two-dimensional ZrOI2 monolayer with the NbOI2-type lattice, relaxed from a polar start | r2SCAN+rVV10 (remark: it has no polar well) | lattice constant along the metal-oxygen chain axis 3.980 Å | lattice constant along the halogen-bridged axis 8.254 Å | metal dimerization (long minus short metal-metal distance across the halogen bridges) 0.000 Å
cubic ZnSe in #216, vacant Zn site at the Zn-core 30° Shockley partial dislocation, Burgers vector 1/6⟨112⟩, line along ⟨110⟩, glide plane (111), core structure: glide set, unreconstructed, one defect per 16.0 Å of line | r²SCAN | distance of its best site from the core's centre (charge -2) 0.2 Å | excess Voronoi volume of its best site in the clean core (charge -2) 14.5 %
the reaction Mo((CH3)3CN)2(N(CH3)2)2* → Mo((CH3)3CN)(N(CH3)2)2* + (CH3)3CN* on Si-terminated Mo5Si3(110) | RPBE//rev-vdW-DF2 (remark: the reactant is unbound in this method, so this means little) | activation barrier from the adsorbed reactant 2.28 eV
O vacancy in the near-interface region of amorphous Al2O3 on a single WSe2 layer, 2.5 Å into the amorphous Al2O3 from interface 2, at a site bonded to 3 Al | TASK (remark: one site in one model; a metastable level in HSE06; not converged with the cell's size; a lower structure may be missing; the same calculation in HSE06 missed its lab check) | transition level above valence band of monolayer WSe2 (+2/+1) 0.85 eV
bare Ge(100) in the p(2×2) buckled-dimer reconstruction, Zr atom (in Cl3Zr; bonded to 3 Cl, and to 3 Ge of the surface) of the adsorbed product of the step ZrCl4 → ZrCl3* + Cl*, coverage 0.78 per nm² | HSE06 ΔSCF on r2SCAN+rVV10 geometries (remark: its lab check passed, but had no case like this; its calibration, in a metal, may not carry over; the product may have lower forms; less sure, as electrons probably drifted into a level that the hole pulls down; less sure for a transition metal in a compound) | core-level Zr 3d5/2 binding energy (from the vacuum level of the adsorbate-free surface, calibrated to one measured line) 185.45 eV
two-dimensional HfOCl2 monolayer with the NbOI2-type lattice, relaxed from a polar start | DFT-LDA (remark: the same calculation in r2SCAN+rVV10 missed its lab check; it has no polar well) | polar displacement of the metals along the metal-oxygen chain axis 0.000 Å
interstitial O in the subsurface of Sc-terminated ScSi(010), axes c < a < b, 1.7 O atoms/nm², most stable site 2.15 to 4.3 Å deep | rev-vdW-DF2 (remark: run without spin, though it may be magnetic) | height of O above the clean surface's top atoms -3.89 Å | distance from O to the nearest Sc 2.12 Å | distance from O to the nearest Si 2.51 Å | Bader charge of O -1.34 e
amorphous Ta2O5 with 4.7 OH groups/nm², O atom (in C3H8AlO2; bonded to C and Al; accepting an H bond from O) of the adsorbed product of the step O-AlMe(OiPr)* + H2O → O-Al(OH)(OiPr)* + CH4 (earlier: AlMe2(OiPr) monomer binds at O-H and loses Me as CH4), coverage 0.79 per nm² | HSE06 ΔSCF on r2SCAN+rVV10 geometries (remark: its lab check passed, but had no case like this; one small patch, and a learned potential made the glass; the surface is metastable, as it has a lower form; the product may have lower forms) | core-level O 1s binding energy (from the vacuum level of the adsorbate-free surface, calibrated to one measured line) 535.70 eV | core-level O 1s binding-energy shift (relative to the substrate's own line) 0.39 eV
substitutional B on a Si site at the C54 TiSi2(001)/N-terminated TiN(111) coincidence interface, one solute atom per 1.38 nm², matched at 7:19 surface cells, rotated by 4.2°, TiN strained by -3.1% and -3.6%, with a the shortest axis and c the longest | r²SCAN (remark: not checked against measurements; an idealized interface, with no sites tried inside the TiN; the solute relaxes over 1 Å off that site) | segregation energy from a substitutional site in bulk TiSi2 (negative if bound) (most stable site) -1.81 eV
amorphous In-Ga-Zn-O (In:Ga:Zn = 3:2:1), O atom (bonded to 2 In and 1 Ga at 1.82 to 2.10 Å), defect-free, quenched sample 8 | LAK on r2SCAN geometries (remark: such values missed their lab check; a learned potential made the glass) | quadrupole coupling C_Q of ¹⁷O 3.87 MHz
gallium zinc oxide (amorphous, 1 Ga per 5 Zn), Zn atom (bonded to 4 O; 3.53 Å from the defect) at an O vacancy holding one H (charge +1; as H on metal; the missing O was bonded to 4 Zn; nearest metals Zn at 1.6 Å, Zn at 2.0 Å, Zn at 2.1 Å, Zn at 2.9 Å and Zn at 3.5 Å) | r²SCAN (remark: such values missed their lab check; a learned potential made the glass) | quadrupole coupling C_Q of ⁶⁷Zn 14.4 MHz | field-gradient asymmetry η 0.59
Al0.25Ga0.75N/SiO2 heterostructure formed on the polar surfaces of Al0.25Ga0.75N, Al atom (bonded to 1 O at 1.81 Å and 3 N at 1.90 to 1.93 Å; bonded to the added O; 1.3 Å into the Al0.25Ga0.75N from the interface at the N face (000-1) of Al0.25Ga0.75N) at an N dangling bond (backed by two Al and one Ga) with O in place of the N (charge 0; 1.0 Å into the Al0.25Ga0.75N from the interface at the N face (000-1) of Al0.25Ga0.75N) in a stack | PBEsol ΔSCF on HSE06 geometries (remark: atoms' shifts narrowly missed their lab check; one small model of the interface; the frozen core made Al's shifts 12% off in test molecules) | core-level Al 2p binding-energy shift (relative to the same atom without the defect) 0.30 eV | initial-state part of the Al 2p shift (relative to the same atom without the defect) 0.24 eV | final-state (screening) part of the Al 2p shift (relative to the same atom without the defect) 0.06 eV